Calculated properties

2H-AuAlO2 [P63/mmc]; r2SCAN meta-GGA; density: 9.55 g/cm³; energy above competing phases: 14 meV/atom; cohesive energy: 5.26 eV/atom
ZnAl [P6_3/mmc]; r2SCAN meta-GGA; density: 5.06 g/cm³; energy above competing phases: 24 meV/atom; cohesive energy: 2.51 eV/atom; states at Fermi level: 0.31 per eV per atom
CaIF [P4/nmm]; r2SCAN meta-GGA; density: 4.12 g/cm³; energy above competing phases: -1 meV/atom; cohesive energy: 4.46 eV/atom
NaNi2MnO6 [C2]; r2SCAN+U; density: 4.14 g/cm³
CsPt [Cmcm]; GGA-PBE; density: 7.17 g/cm³; energy above competing phases: -35 meV/atom; cohesive energy: 3.19 eV/atom; states at Fermi level: 0.65 per eV per atom
NaCl-type ThP; r2SCAN+rVV10; density: 8.72 g/cm³; energy above competing phases: -301 meV/atom; cohesive energy: 6.73 eV/atom; states at Fermi level: 0.59 per eV per atom; vs lab value: density = 8.81 g/cm³ (NaCl type, 298 K, P-deficient), cohesive energy = 1270 kJ/mol (heats of formation)
Pd4Pb [I4/m]; r2SCAN meta-GGA; density: 12.82 g/cm³; energy above competing phases: 18 meV/atom; cohesive energy: 4.08 eV/atom; states at Fermi level: 0.49 per eV per atom
Ba2MgPoO6 [Fm-3m]; r2SCAN+rVV10; density: 7.11 g/cm³; energy above competing phases: -86 meV/atom; cohesive energy: 4.95 eV/atom
RaPtP [P-6m2]; r2SCAN meta-GGA; density: 9.81 g/cm³; energy above competing phases: 95 meV/atom; cohesive energy: 4.54 eV/atom; states at Fermi level: 0.51 per eV per atom
Y3PtTeBr2 [R3m]; optB86b-vdW; density: 6.35 g/cm³; energy above competing phases: 39 meV/atom; states at Fermi level: 0.64 per eV per atom
Cs2PO3 [C2/m]; r2SCAN meta-GGA; density: 4.09 g/cm³; energy above competing phases: 55 meV/atom; cohesive energy: 4.46 eV/atom
Rb2SnO3 [Cmcm]; r2SCAN meta-GGA; density: 4.88 g/cm³; energy above competing phases: -43 meV/atom; cohesive energy: 3.97 eV/atom